r2SCAN gives an O atom (bonded to 3 In and 1 Ga; 3.77 Å from the defect) at an O vacancy holding two H (charge +2; as one H on metal and a hydroxyl; the missing O was bonded to 3 In and 1 Ga; nearest metals Ga at 1.8 Å, In at 2.3 Å, In at 2.5 Å, In at 2.5 Å and Ga at 3.6 Å) in a-InGaZnO (In:Ga:Zn = 2:1:2) (remark: such values missed their lab check; a learned potential made the glass; the sign means little, as η is near 1) a ¹⁷O NMR quadrupolar coupling parameter C_Q of -2.43 MHz and a quadrupolar asymmetry parameter η$_Q$ of 0.94. r2SCAN gives an O atom (bonded to 2 In and 2 Zn; 3.67 Å from the defect) at an O vacancy (charge 0; the missing O was bonded to 2 In and 2 Zn; nearest metals Zn at 1.7 Å, In at 2.0 Å, Zn at 2.3 Å, In at 2.5 Å and In at 3.2 Å) in a-InGaZnO (In:Ga:Zn = 3:1:2) (remark: such values missed their lab check; a learned potential made the glass; it may ionize in a larger cell) a ¹⁷O NMR quadrupolar coupling parameter C_Q of 3.01 MHz and a quadrupolar asymmetry parameter η$_Q$ of 0.19. r2SCAN with semicore states gives an O atom (bonded to 3 In at 2.07 to 2.12 Å) in a-InGaZnO (In:Ga:Zn = 5:1:3) (defect-free, quenched sample 4) (remark: such values missed their lab check; a learned potential made the glass) a ¹⁷O NMR quadrupolar coupling parameter C_Q of 3.73 MHz. HSE06 on r2SCAN geometries predicts that an O atom (bonded to 3 In and 1 Zn; 3.17 Å from the defect) at an O vacancy (charge 0; the missing O was bonded to 3 In and 2 Zn; nearest metals In at 1.5 Å, Zn at 2.2 Å, Zn at 2.3 Å, In at 2.6 Å and In at 2.6 Å) in amorphous oxide of In and Zn in the atomic ratio 1:5 (remark: such values missed their lab check; a learned potential made the glass) has a ¹⁷O NMR quadrupolar coupling parameter C_Q of 2.75 MHz. r2SCAN with semicore states gives an O atom (bonded to 3 In and 1 Ga at 1.88 to 2.39 Å) in amorphous In-Ga-Zn oxide (In:Ga:Zn = 2:1:1) (defect-free, quenched sample 5) (remark: such values missed their lab check; a learned potential made the glass; the sign means little, as η is near 1) a ¹⁷O NMR quadrupolar coupling parameter C_Q of -1.40 MHz. HSE06 on r2SCAN geometries predicts that an O atom (bonded to 2 In and 1 Ga; 2.94 Å from the defect) at an O vacancy holding one H (charge +1; as H on metal; the missing O was bonded to 3 In and 1 Zn; nearest metals Zn at 2.0 Å, In at 2.0 Å, In at 2.7 Å, In at 3.1 Å and Ga at 3.3 Å) in amorphous InGaZnO4 (cooled at 3 K/ps) (remark: such values missed their lab check; a learned potential made the glass) has a ¹⁷O NMR quadrupolar coupling parameter C_Q of 5.72 MHz. LAK on r2SCAN geometries predicts that an O atom (bonded to 3 In and 1 Ga; to 2 In and 1 Ga without the defect; 2.86 Å from the defect) at interstitial H (charge -1; as H on metal; nearest metals In at 1.8 Å, In at 2.0 Å, Ga at 2.8 Å, Zn at 3.3 Å and Zn at 3.4 Å) in a-InGaZnO (In:Ga:Zn = 4:2:3) (remark: such values missed their lab check; a learned potential made the glass; usually not the lowest form at this charge; includes a lasting rearrangement of the glass) has a ¹⁷O NMR quadrupolar coupling parameter C_Q of 2.96 MHz. HSE06 on r2SCAN geometries predicts that an O atom (bonded to 3 In and 1 Zn; 3.02 Å from the defect) at an O vacancy (charge 0; the missing O was bonded to 2 In and 1 Ga; nearest metals Ga at 1.6 Å, In at 1.9 Å, In at 2.6 Å, In at 3.5 Å and In at 3.7 Å) in a-InGaZnO (In:Ga:Zn = 3:1:1) (remark: such values missed their lab check; a learned potential made the glass; it may ionize in a larger cell) has a ¹⁷O NMR quadrupolar coupling parameter C_Q of 2.73 MHz. LAK on r2SCAN geometries predicts that an O atom (bonded to 2 In and 1 Ga; 3.03 Å from the defect) at interstitial H (charge -1; as H on metal; nearest metals Ga at 1.7 Å, In at 2.0 Å, Ga at 2.7 Å, In at 3.3 Å and In at 3.3 Å) in amorphous In-Ga oxide (In:Ga = 1:1) (remark: such values missed their lab check; a learned potential made the glass; usually not the lowest form at this charge) has a ¹⁷O NMR quadrupolar coupling parameter C_Q of 5.27 MHz. r2SCAN gives an O atom (of a hydroxyl; neighbours Zn at 2.09 Å (which has 4 O), In at 2.24 Å (6 O), In at 2.26 Å (6 O); H at 0.976 Å; 0.98 Å from the defect) at interstitial H (charge -1; as a hydroxyl; nearest metals Zn at 2.2 Å, Zn at 2.3 Å, In at 2.5 Å, In at 2.6 Å and In at 2.6 Å) in amorphous oxide of In and Zn in the atomic ratio 1:3 (remark: such values missed their lab check; a learned potential made the glass; it may ionize in a larger cell; metals trap two of the electrons, and in HSE06 such forms are almost never as stable as charge +1; includes a lasting rearrangement of the glass) a ¹⁷O NMR quadrupolar coupling parameter C_Q of -5.94 MHz and a quadrupolar asymmetry parameter η$_Q$ of 0.18. r2SCAN with semicore states gives an O atom (bonded to 3 Ga at 1.82 to 1.98 Å) in amorphous oxide of Ga and Zn in the atomic ratio 5:1 (defect-free, quenched sample 1) (remark: such values missed their lab check; a learned potential made the glass) a ¹⁷O NMR quadrupolar coupling parameter C_Q of 4.87 MHz. HSE06 on r2SCAN geometries predicts that an O atom (bonded to 1 In, 2 Ga and 1 Zn; 2.34 Å from the defect) at interstitial H (charge -1; as H on metal; nearest metals Ga at 1.7 Å, Zn at 1.8 Å, Zn at 2.7 Å, Ga at 3.0 Å and Ga at 3.1 Å) in a-InGaZnO (In:Ga:Zn = 2:2:1) (remark: such values missed their lab check; a learned potential made the glass; usually not the lowest form at this charge) has a ¹⁷O NMR quadrupolar coupling parameter C_Q of -2.21 MHz.